DFT results

At the HSE12s level, orthorhombic Sr<sub>2</sub>CrO<sub>3</sub>H (Immm) (remark: not the ground state) shows a net spin moment of 0.43 μB/atom. According to PET-OMat-S (machine-learned potential), Mn2Fe2PtNi3 (C2/m) has a Hill-averaged shear modulus G<sub>H</sub> of 61.34 GPa, an E<sub>VRH</sub> of 154.9 GPa, a highest phonon frequency at q = 0 for the cell used in the calculation of 312.0 1/cm, a ν<sub>VRH</sub> of 0.263, a polycrystalline longitudinal sound velocity of 4.369 km s⁻¹ and an aggregate shear-wave velocity V<sub>S</sub> of 2.477 km s⁻¹.